| compound | space group | method | remark | SrO–CaO mixing energy (Fm-3m endmembers as reference) [meV/atom] |
|---|---|---|---|---|
| SrCa3O4 | Pm-3m | DFT (LDA) | - | 46.95 |
| SrCaO2 | P4/mmm, No. 123 | hybrid DFT (HSE06) | doubtful: it includes the strain energy of another functional's geometry | 50.25 |